Task: estimate the r²SCAN result for Ti4Nb3Sn (space group P4/mmm, no. 123).
Answer: minimum Ti–Nb interatomic distance 2.81 angstrom and minimum Ti–Sn interatomic distance 2.90 angstrom

Task: estimate the r²SCAN result for LiCa2IO6 (space group P21/c, no. 14).
Answer: minimum I–O interatomic distance 1.88 angstrom, minimum Li–O interatomic distance 2.11 angstrom and minimum Ca–O interatomic distance 2.35 angstrom

Q: What does r²SCAN+U+rVV10 give for CsNiRuCl6 (space group P312, no. 149)?
A: The minimum Ru–Cl interatomic distance is 2.37 angstrom, the minimum Ni–Cl interatomic distance is 2.41 angstrom and the minimum Cs–Cl interatomic distance is 3.41 angstrom.

Task: estimate the r²SCAN result for SrAg8In4 (space group I4/mmm, no. 139).
Answer: minimum Ag–In interatomic distance 2.84 angstrom, first-neighbor distance r(Ag–Ag) 2.85 angstrom and minimum Sr–Ag interatomic distance 3.43 angstrom